Formula	Space group	Case	Theory	Density of states within about 0.4 eV of the Fermi level [states/eV per atom]
Mo4V19ZrSi8	I-4m2	-	DFT (LDA)	1.101
RhPtNiAl3	P4mm	-	WC	0.392
SnSi3CGe3	Pmm2	P(C), substituted fraction x = 1/4	DFT-PBEsol	0.163
Lu5Ge3O	P63/mcm	-	DFT-HSE06	0.276